First-principles data

When a Hg dopant on an In site (Hg_In) in cubic In₂O₃ (charge 0, spin 1/2, on the In site with 6 O at a mean 2.19 Å, about C2 symmetry, nucleus: In with 6 O at 2.14 to 2.23 Å, 4.35 Å from the atom with the most spin, mean of 2 alike) is calculated with PBEsol on HSE06 geometries (remark: the isotropic part lacks core polarization), the isotropic ¹¹⁵In hyperfine coupling a is -26.8 MHz and the axial ¹¹⁵In hyperfine coupling b (A∥ = a + 2b) is -0.31 MHz.